We ran r2SCAN+rVV10 on MnAt2 (P-3m1) and found that its magnitude of the spin contribution to the manganese magnetic moment in the presence of SOC is 4.54 μ_B.
When orthorhombic NiV (Pmma) is calculated with r²SCAN, the closest Ni–Ni contact distance is 2.50 Å and the closest V–V contact distance is 2.50 Å.
We ran r²SCAN on orthorhombic Rh6MnMo5 (Cmmm) and found that its net magnetic moment μ is 0.00 Bohr magnetons per atom.
We ran r²SCAN on trigonal V4CAs2N (P-3m1) and found that its unscreened Drude plasma frequency ħω_p is 3.25 eV, its minimum unscreened plasma energy over polarizations is 3.13 eV, its energy of the lowest plasmon mode is 21.95 eV, its LSPR quality factor −ε′/ε″ (λ = 633 nm) is 0.06, its absorptance averaged over the solar spectrum in the opaque limit is 42 % and its daylight transmittance of a 10 nm film is 24 %.
When Ti6SiAs2 (P-62m) is calculated with r²SCAN, the volume-normalized absorption cross section of a small nanosphere in water (400–700 nm) is 17 μm²/μm³ and the volume-normalized absorption cross section of a small nanosphere in water (700–1350 nm) is 3.4 μm²/μm³.
We ran r²SCAN on monoclinic Tb2OS2 (P21/c) and found that its electron effective mass is 2.30 m₀.
We ran r²SCAN on monoclinic RuAg3F6 (P21/c) and found that its average on-site plus induced spin moment μs per Ru is 1 μ_B.
When RbAg3Te2 (C2/m) is calculated with r2SCAN+rVV10, the splitting of the top two valence bands is 0.12 eV.